Simulation summary

When the reaction C6H13S* + H* → HexSH at a full inhibitor layer of hexanethiol (bound by HexSH + OH* → C6H13S* + H2O; 4.5 per nm²) on a-Al2O3 with an OH site density of 7.2 sites/nm² (slab cell with a surface area of 1.11 nm²) is calculated with transition-state theory on ωB97M-V//r2SCAN+rVV10 (remark: r2SCAN+rVV10 missed its lab check on layers' densities and losses; one patch of a glass that a learned potential made; the slab has a lower form), the log10 of the net rate per site in s⁻¹ at 150 °C, ignoring competing reactions is -1.1, the log10 of the net rate per site in s⁻¹ at 250 °C, ignoring competing reactions is 2.8, the log10 of the net rate per site in s⁻¹ at 350 °C, ignoring competing reactions is 4.7 and the log10 of the net rate per site in s⁻¹ at 450 °C, ignoring competing reactions is 6.0.
When fcc Rh(111) under a thin melt-quenched TiN layer (layer of 44 atoms per nm², mean of 2 samples, 100 Å² surface cell) is calculated with r2SCAN + Boltzmann transport (remark: this method missed its lab check; a learned potential made the layer; so thin a layer can crystallize, which makes the result depend on the cell), the drift-momentum loss fraction 1 − p on electron scattering (specular = 0) is 0.818 and the Δρ·d per surface, thick-film limit is 4.24 μΩ cm nm.
When an O atom (bonded to 3 In and 1 Zn at 1.98 to 2.39 Å) in amorphous In-Ga-Zn oxide (In:Ga:Zn = 5:1:3) (defect-free, quenched sample 2) is calculated with r2SCAN with semicore states (remark: such values missed their lab check; a learned potential made the glass), the ¹⁷O QCC (C_Q) is 2.98 MHz.
When the gas-phase dissociation SnH2(tBu)⁻ → SnH2⁻ + tBu is calculated with ωB97M-V//ωB97X-D3(BJ) (remark: not checked against measurements), the dissociation energy (T = 0 K) is 2.02 eV.
We ran PBE0-D3(BJ)/SMD//B3LYP-D4 on the aqueous cleavage of the Si-N bond of Si(NHSiH3)2(NH2)-NH2 (a cluster model of silicon nitride) by HF with H3O⁺ (3 further explicit waters, etchant at 1 mol/L, its parts already together, associative path) (remark: this method missed its lab check) and found that its ΔG of the reactant complex vs. separated reactants (25 °C) is -33.6 kJ mol⁻¹, its ΔG(separated reactants → TS1) for Si-F formation with 2 H transfers at 25 °C is -12.2 kJ mol⁻¹, its Gibbs free energy of the first intermediate (adduct) relative to the separated reactants at 25 °C is -58.9 kJ mol⁻¹, its relative Gibbs energy of the adduct INT2 (25 °C, separated reactants as zero) is -98.2 kJ mol⁻¹ and its Gibbs free energy of the product complex relative to the separated reactants at 25 °C is -141.6 kJ mol⁻¹.
We ran DFT (LDA) on Si-substituted Pca2₁ HfO2, 6.25% of cation sites (uniform cation-plane-crossing switching path through Pbcm (oxygen crosses), (001) film, ε_biax = -2%, one quasirandom Hf30Si2O64 cell) (remark: not checked against measurements) and found that its polarization switching barrier is 146.9 meV per formula unit, its relative energy of the reversed state (initial state = 0, dopants not redistributed) is 0.5 meV per formula unit and its spontaneous polarization Ps (half the switched charge along c) is 75.7 μC/cm2.
When the third transition state in the aqueous cleavage of the Si-H bond of Si(SiH3)(OH)2-H (a cluster model of silicon) by OH⁻ (3 further explicit waters, etchant at 1 mol/L, associative path; at this point: H transfer) is calculated with ωB97M-V/SMD//B3LYP-D4, the IAO-derived charge of the silicon center is 1.50 e and the IAO charge on the leaving H is -0.45 e.
When a single Mo atom adsorbed on Rh(111) at a biaxial strain of −1.5% is calculated with RPBE (remark: not checked against measurements), the minimum activation energy for surface diffusion by hopping is 0.394 eV.
When the reaction Si-H* + HfCp(NMe2)3 → Si-Hf(C5H5)(NMe2)2* + HNMe2 (ligand exchange on a hydrogen-ended surface) on Si(100)-(2×1), with one H on each dimer atom (1.18 nm² cell) is calculated with transition-state theory on ωB97M-V//r2SCAN+rVV10 (remark: not checked against measurements), the log10 k_ads→TS (k in s⁻¹) at 100 °C is 2.1, the log10 k_ads→TS (k in s⁻¹) at 200 °C is 4.3, the log10 k_ads→TS (k in s⁻¹) at 300 °C is 5.7 and the log10 k_ads→TS (k in s⁻¹) at 400 °C is 6.7.
When a C atom (in C3H7ClSi; bonded to 2 H, C and Si) of the adsorbed product of the step O-Si(nPr)Cl2* + H → O-Si(nPr)Cl* + HCl (earlier: Si(nPr)Cl3 binds at O-H and loses Cl as HCl) on OH-terminated α-cristobalite SiO2(101) bearing 4.9 single Si–OH groups per square nanometer (adsorbed at an areal density of 0.61/nm²) is calculated with HSE06 ΔSCF on r2SCAN+rVV10 geometries (remark: not checked against measurements; the product may have lower forms), the core-level C 1s binding-energy shift (relative to C bonded to 2 H, C and Si in gaseous Si(nPr)Cl3) is -0.66 eV.
When the oxidation of the Si–H bond in the SiGe cluster model Si(GeH3)(SiH3)(OH)–H by HO2⁻ in water (with 3 extra water molecules treated explicitly, 1 mol L⁻¹ etchant, oxidation via a multistep mechanism) is calculated with LC-ωPBE-D3(BJ)/SMD//B3LYP-D4 (remark: this method missed its lab check), the ΔG of the reactant complex vs. separated reactants (25 °C) is -12.3 kJ mol⁻¹, the activation free energy from the separated reactants to the first transition state (Si–O bond formation) at 25 °C is 22.8 kJ mol⁻¹, the ΔG(INT) vs. separated reactants (adduct, 25 °C) is 10.4 kJ mol⁻¹, the free energy of the second transition state (H–O bond forming, Si–H and O–O bonds breaking, hydrogen transfer) with respect to the isolated reactants at 25 °C is 76.0 kJ mol⁻¹ and the Gibbs free energy of the product complex relative to the separated reactants at 25 °C is -448.4 kJ mol⁻¹.
When BaPd2Bi2 (P21/m) (r2SCAN structure, axes b < a < c) is calculated with LAK (remark: without dispersion, so weakly bound layers or chains may lie too far apart), the average Fermi velocity is 5.93 ×10⁵ m/s.
We ran r2SCAN+rVV10 on the reaction RuCp2 → Ru(C5H5)* + C5H5* (dissociative adsorption) on Pt(111), with a quarter layer of O in fcc hollows (2×2) (lateral cell area of 1.07 nm²) (remark: not checked against measurements; its electronic state is in doubt) and found that its adsorption energy before reaction, E(adsorbed) − E(separated) is -0.91 eV, its reaction energy from separated reactants to product is -0.74 eV and its best-site reaction energy, separated reactants to product (best of the sites found) is -1.82 eV.
We ran r2SCAN ΔSCF on HSE06 geometries on a Si atom (bonded to 1 O at 1.61 Å, 1 H at 1.67 Å and 2 Si at 2.36 to 2.46 Å; bonded to the added H; 0.1 Å into the Si from the interface) at interstitial H (charge +1; 0.2 Å into the Si from the interface) in a stack of SiO2 on Si(001) (model 2) (remark: atoms' shifts narrowly missed their lab check; one small model of the interface; includes a wider rearrangement of the stack; atoms move off their sites; the frozen core made Si's shifts 12% too large in test molecules) and found that its change in the same atom's Si 2p binding energy on introducing the defect is 1.11 eV.
When D513 Ni2Al3(11-20) with 8.1 O atoms per nm², deposited at random and annealed (configurational average (2 samples), supercell area A = 135 Å²) is calculated with DFT-r2SCAN, the mean length of the Al–O bonds joining the added atoms to the substrate is 1.78 Å and the mean length of the Ni–O bonds joining the added atoms to the substrate is 2.00 Å.
When C2/m β-Ga2O3 with 8.33% Ge-for-Ga substitution (3.2×10²¹ dopants per cm³) (neutral dopant in a periodic supercell, site coordinated by 4 O, undoped r2SCAN lattice parameters, Cs site symmetry, without SOC) is calculated with LAK on r2SCAN geometries (remark: not checked against measurements; another form is close in energy, and other methods may prefer it), the carrier group velocity at the Fermi surface divided by that of the pristine host band, corrected for the array's zone folding is 1.04, the unfolded spectral weight at the Fermi wave vector kF is 82 %, the Ge-derived fraction of the band at the Fermi level EF is 15 % and the pre-doping band weight on the replaced atom at EF is 3.8 %.
When the cleavage of the Si–Si bond in the Si cluster model SiH2(OH)-SiH2SiH3 by aqueous OH⁻ (3 additional explicit H₂O, etchant at 1 mol L⁻¹, associative reaction path) is calculated with ωB97M-V/C-PCM//B3LYP-D4 (remark: this method missed its lab check; the change with temperature is unreliable), the log10 of the pseudo-first-order Eyring rate constant per bond in s⁻¹ at 80 °C and 1 mol/L etchant is 5.8.
We ran harmonic transition-state theory on r2SCAN+rVV10//rev-vdW-DF2 on the reaction Mo(Cp)* + H* → Mo* + CpH* on Mo/Si-terminated tetragonal MoSi2(110) (remark: the same calculation in rev-vdW-DF2 missed its lab check on barriers; the saddle has no imaginary mode on a rigid slab; the saddle is only one stage's, and another may be higher; DFT didn't follow the whole path) and found that its base-10 logarithm of the per-site forward rate constant in s⁻¹ at 200 °C and unit coverages is -15.0, its base-10 logarithm of the per-site forward rate constant in s⁻¹ at 300 °C and unit coverages is -10.3, its base-10 logarithm of the per-site forward rate constant in s⁻¹ at 400 °C and unit coverages is -7.1 and its log10(k_rev/s⁻¹) at 300 °C, per site at unit coverages is 5.5.
We ran HSE06 ΔSCF on r2SCAN geometries on tin on a lattice site paired with nitrogen on a lattice site in Ge (at the measured lattice, charge +1, atom: Ge with 1 N at 2.09 Å and 3 Ge at 2.49 to 2.52 Å, 2.1 Å from the defect) (remark: such values missed their lab check; one k-point can split like atoms by about 0.3 eV) and found that its binding-energy shift of the Ge 2p photoemission peak from its position in the defect-free material is 0.89 eV.
When C on Cl's site in free-standing monolayer ZrNCl (β) is calculated with DFT-HSE06 (remark: the carrier is lower when delocalised; a charge is only barely stable; such values missed their lab check), the double acceptor level (-2/-1) above Ev is 3.74 eV, the double acceptor level (-2/-1) below Ec is -0.85 eV and the (-1/-2) transition level referenced to vacuum is -3.69 eV.
We ran LAK on r2SCAN geometries on an In atom (bonded to 6 O at 2.10 to 2.24 Å) in amorphous oxide of In and Ga in the atomic ratio 2:1 (non-defective cell, melt-quench realization 1) (remark: such values missed their lab check, which had only other elements; a learned potential made the glass; the sign means little, as η is near 1) and found that its ¹¹⁵In quadrupole coupling C_Q (eQV_zz/h) is 111 MHz.
When the reaction Ru(EtCp)2 → C14H17Ru* + H* (by C-H scission; Ru(EtCp)2 = bis(ethylcyclopentadienyl)ruthenium) on bare Mo(110) slab (slab cell with a surface area of 1.12 nm²) is calculated with rev-vdW-DF2//r2SCAN+rVV10 (remark: not checked against measurements), the energy change from isolated reactants to adsorbed products, surface annealed is -3.87 eV.
We ran scalar-relativistic r2SCAN on a pair of neutral Al and Fe atoms in vacuum (lowest-energy state found, ratio of the interatomic potential to the unscreened nuclear repulsion) (remark: not checked against measurements) and found that its screening function χ at an internuclear separation of 0.45 Å is 0.0857, its screening function χ at an internuclear separation of 0.5 Å is 0.0701, its screening function χ at an internuclear separation of 0.6 Å is 0.0490, its screening function χ at an internuclear separation of 0.7 Å is 0.0354, its screening function χ at an internuclear separation of 0.8 Å is 0.0250 and its screening function χ at an internuclear separation of 0.9 Å is 0.0170.
When nickeline (NiAs) (P6_3/mmc) (r²SCAN geometry) is calculated with HSE06 + Boltzmann transport with a constant mean free path (remark: not checked against measurements; the lattice has imaginary phonons at 295 K in one or more functionals), the relative resistivity change in a transverse magnetic field (orbital effect, averaged over three axes, B times mean free path of 100 T nm) is 0.74 %, the relative resistivity change in a transverse magnetic field (orbital effect, averaged over three axes, B times mean free path of 1000 T nm) is 24 %, the longitudinal orbital MR (three-axis average, field × mean free path = 100 T nm) is 0.43 % and the longitudinal orbital MR (three-axis average, field × mean free path = 1000 T nm) is 9.2 %.
When a Ga atom (bonded to 4 O; 2.63 Å from the defect) at an O vacancy holding one H (charge -1; as H on metal; the missing O was bonded to 3 In; nearest metals In at 1.7 Å, In at 1.9 Å, In at 2.4 Å, Ga at 3.4 Å and In at 3.4 Å) in amorphous In-Ga oxide (In:Ga = 1:1) is calculated with HSE06 on r2SCAN geometries (remark: such values missed their lab check; a learned potential made the glass; metals trap two of the electrons, and in HSE06 such forms are almost never as stable as charge +1), the ⁷¹Ga quadrupole coupling C_Q (eQV_zz/h) is -17.1 MHz.
We ran DFT-r2SCAN on an O atom (bonded to 2 In and 2 Ga; 2.41 Å from the defect) at interstitial H (charge -1; as a hydroxyl; nearest metals Zn at 2.3 Å, Ga at 2.3 Å, In at 2.6 Å, Ga at 2.7 Å and Ga at 3.2 Å) in amorphous InGaZnO4 (remark: such values missed their lab check; a learned potential made the glass; it may ionize in a larger cell; metals trap two of the electrons, and in HSE06 such forms are almost never as stable as charge +1; includes a lasting rearrangement of the glass) and found that its ¹⁷O QCC (C_Q) is -2.62 MHz and its η (EFG) is 0.67.
We ran DFT-r2SCAN on AlAs (F-43m) (in shear on (111) along [1-10], other stresses relaxed) and found that its length of the most stretched Al–As bond at 17.5% shear strain is 2.482 Å, its length of the most stretched Al–As bond at 21% shear strain is 2.492 Å, its length of the most stretched Al–As bond at 24.5% shear strain is 2.502 Å, its length of the most stretched Al–As bond at 28% shear strain is 2.514 Å, its length of the most stretched Al–As bond at 31.5% shear strain is 2.527 Å and its length of the most stretched Al–As bond at 35% shear strain is 2.539 Å.
We ran scalar-relativistic PBE0 on a pair of neutral Sr and Ag atoms in vacuum (lowest state found, classical two-body scattering using the repulsive portion of V(R), COM collision energy) (remark: not checked against measurements) and found that its transport cross section at 100 eV is 4.82 Å², its transport cross section at 300 eV is 3.08 Å², its transport cross section at 1000 eV is 1.77 Å² and its transport cross section at 3000 eV is 0.926 Å².
When a Mo atom (in MoO2; bonded to 2 O, and to 2 Ir of the surface) of the adsorbed product of the step MoO2Cl* → MoO2* + Cl* (earlier: MoO2Cl2 dissociates at its bond to Cl) on Ir(111) (clean surface) (adsorbed at an areal density of 0.98/nm²) is calculated with PBEsol ΔSCF on r2SCAN+rVV10 geometries (remark: not checked against measurements; the product may have lower forms; less sure for a transition metal in a compound), the EB(Mo 3d5/2) + Φ(adsorbate-free surface) − EB(Mo 3d5/2, Mo bonded to 2 O and 2 Cl in MoO2Cl2 gas) is -4.68 eV.
We ran r2SCAN+rVV10//PBE0-D3(BJ) on the gas-phase reaction Al(N(CH3)2)2(CH3O) → AlH(N(CH3)2)(CH3O) + CH3NCH2 (remark: not checked against measurements) and found that its enthalpy of reaction at 298 K is 168.7 kJ mol⁻¹.
We ran PBEsol on HSE06 geometries on a missing oxygen atom paired with substitutional magnesium on the hafnium site in monoclinic HfO2 (P2_1/c) (charge +1, spin 1/2, on the O site with 3 Hf at a mean 2.08 Å, about C1 symmetry, nucleus: O with 3 Hf at 2.04 to 2.17 Å, 2.58 Å from the atom with the most spin) (remark: this charge is never the stable one) and found that its ¹⁷O hyperfine coupling (Axx + Ayy + Azz)/3 is -11.4 MHz, its ¹⁷O anisotropic hfi parameter (A∥ − a)/2 is -17.0 MHz and its local spin population from Voronoi analysis is 0.108 electrons.
When a Cl atom (in BCl2; bonded to B, and to Si of the surface) of reacted BCl3 (split into BCl2 (on Co and Si) and Cl (on Co and Si)) on clean Si-Co-Si trilayer-terminated CoSi2(111) (adsorbed at an areal density of 0.91/nm²) is calculated with PBEsol ΔSCF on r2SCAN+rVV10 geometries (remark: its lab check passed, but had no case like this; other products may be lower), the Cl 2p3/2 core-level binding energy relative to EF (calibrated against one experimental peak) is 199.28 eV.